Calculated properties

According to r²SCAN+rVV10, CrHfCN (space group P21/c) (remark: doubtful: it includes the strain energy of another functional's geometry) has an energy difference ΔE with respect to the I-4m2 ordered configuration of 1.962 meV atom⁻¹.

At the BEEF-vdW level, Sc₄SiPS₂ (space group Cccm) (remark: doubtful: it includes the strain energy of another functional's geometry) shows an energy difference ΔE with respect to the I-4m2 ordered configuration of 1.032 meV atom⁻¹.

According to TM, ordered Cs₀.₅Rb₀.₅AgBr₃ (space group P4/mmm) (P4/mmm ordering, 67% unlike pairs) (remark: doubtful: it includes the strain energy of another functional's geometry) has an energy difference ΔE with respect to the I-4m2 ordered configuration of -0.791 meV atom⁻¹.

At the optPBE-vdW level, IrLaMgGe₂ (space group F222) (F222 configuration) (remark: doubtful: it includes the strain energy of another functional's geometry) shows an energy difference ΔE with respect to the I-4m2 ordered configuration of 30.96 meV atom⁻¹.

According to DFT (LDA), Zn₂MgS₃ (space group C222) (remark: doubtful: it includes the strain energy of another functional's geometry) has an energy difference ΔE with respect to the I-4m2 ordered configuration of 2.218 meV atom⁻¹.

According to hybrid DFT (HSE06), Pb4SSe2Te (space group Cccm) (remark: doubtful: it includes the strain energy of another functional's geometry) has an energy difference ΔE with respect to the I-4m2 ordered configuration of -8.492 meV atom⁻¹.

According to BEEF-vdW, NiTiSrAs₂ (space group F222) (remark: doubtful: it includes the strain energy of another functional's geometry) has an energy difference ΔE with respect to the I-4m2 ordered configuration of 56.82 meV atom⁻¹.

According to hybrid DFT (HSE06), PdPt₂Ni₂Ru (space group P4/mmm) (remark: doubtful: it includes the strain energy of another functional's geometry) has an energy difference ΔE with respect to the I-4m2 ordered configuration of -22.02 meV atom⁻¹.

At the hybrid DFT (HSE06) level, ordered Mg₀.₂Cd₀.₄Zn₀.₄O (space group C222) (remark: doubtful: it includes the strain energy of another functional's geometry) shows an energy difference ΔE with respect to the I-4m2 ordered configuration of -4.020 meV atom⁻¹.

At the PET-MAD-S 1.6 (machine-learned potential) level, ordered Mg₀.₂Cd₀.₄Hg₀.₄Se (space group Imm2) shows an energy difference ΔE with respect to the I-4m2 ordered configuration of 2.876 meV atom⁻¹.

According to r²SCAN+rVV10, CoFeBaP₂ (space group F222) (remark: doubtful: it includes the strain energy of another functional's geometry) has an energy difference ΔE with respect to the I-4m2 ordered configuration of 0.959 meV atom⁻¹.

At the DFT (LDA) level, CdLiCsSe₂ (space group Cm) (remark: doubtful: it includes the strain energy of another functional's geometry) shows an energy difference ΔE with respect to the I-4m2 ordered configuration of 25.13 meV atom⁻¹.

According to hybrid DFT (HSE06), In₃AgAu₃Sb₂ (space group C222₁) (remark: doubtful: it includes the strain energy of another functional's geometry) has an energy difference ΔE with respect to the I-4m2 ordered configuration of -5.904 meV atom⁻¹.

According to PBEsol+D3, In2Ga2BAs5 (space group Imm2) (Imm2 order with 20% unlike pairs) (remark: doubtful: it includes the strain energy of another functional's geometry) has an energy difference ΔE with respect to the I-4m2 ordered configuration of -1.496 meV atom⁻¹.

At the hybrid DFT (HSE06) level, ordered In₀.₄Ga₀.₄Al₀.₂Sb (space group C222) shows an energy difference ΔE with respect to the I-4m2 ordered configuration of -0.494 meV atom⁻¹.

According to DFT (r2SCAN), MnCuSrGe₂ (space group C2) (remark: not the ground state; doubtful) has an energy difference ΔE with respect to the I-4m2 ordered configuration of 32.73 meV atom⁻¹.